Computed values

| Crystal | Symmetry | Functional | Result |
|---|---|---|---|
| bct Si | I4/mmm | MACE-MPA-0 (machine-learned potential) | C44 33.17 GPa |
| ordered W0.5Mo0.5S2 | P-6m2 | r2SCAN+D3(BJ) | C44 16.88 GPa; Voigt-Reuss-Hill Poisson ratio ν_VRH 0.215 |
| Y4P2Se3 | P-6m2 | PBEsol | C44 10.54 GPa; maximum zone-centre phonon frequency ω_max of the modelled cell 258.2 cm^-1; Voigt-Reuss-Hill Poisson ratio ν_VRH 0.361; aggregate compressional wave velocity V_P 4.331 km s⁻¹; transverse elastic wave velocity in the polycrystal 2.017 km s⁻¹; θ_D^el 228.7 K |
| YScAl2O6 | R3 | MACE-MPA-0+D3(BJ) (machine-learned potential) | C44 80.98 GPa; maximum zone-centre phonon frequency ω_max of the modelled cell 710.9 cm^-1; energy of mixing ΔE_mix (reference states: YAl3O6 and YSc3O6, both in space group R3) 61.21 meV/atom; Voigt-Reuss-Hill Poisson ratio ν_VRH 0.290; aggregate compressional wave velocity V_P 8.198 km s⁻¹; transverse elastic wave velocity in the polycrystal 4.455 km s⁻¹ |
| Pb6S5Se | P-3m1 | PBEsol | C44 50.62 GPa; Voigt-Reuss-Hill Poisson ratio ν_VRH 0.266; aggregate compressional wave velocity V_P 3.601 km s⁻¹; transverse elastic wave velocity in the polycrystal 2.032 km s⁻¹; θ_D^el 227.1 K |
| Al6P5N | P31m | PET-MAD-S 1.6 (machine-learned potential) | C44 47.40 GPa; Voigt-Reuss-Hill Poisson ratio ν_VRH 0.256; Vickers hardness (empirical model) 8.472 GPa; aggregate compressional wave velocity V_P 8.306 km s⁻¹; transverse elastic wave velocity in the polycrystal 4.758 km s⁻¹; θ_D^el 595.4 K |
| ordered Cd0.8Hg0.2S | R3m | PET-OMat-S+D3(BJ) (machine-learned potential) | C44 14.17 GPa |
| Ni2AsBi | P-6m2 | PET-OMat-S (machine-learned potential) | C44 28.66 GPa; Voigt-Reuss-Hill Poisson ratio ν_VRH 0.379; aggregate compressional wave velocity V_P 3.843 km s⁻¹; transverse elastic wave velocity in the polycrystal 1.696 km s⁻¹; θ_D^el 221.4 K |